Computed values

At the TASK level, an O vacancy near the interface of nitrided SiO2 on the polar faces of 4H-SiC (4.3 Å into the amorphous SiO2 from interface 2, the C face, (000-1), of 4H-SiC against nitrided SiO2, at a site bonded to 2 Si) (remark: one site in one model; shallow levels aren't counted) shows a charge state stable throughout the bandgap of 4H-SiC of 0.00 e.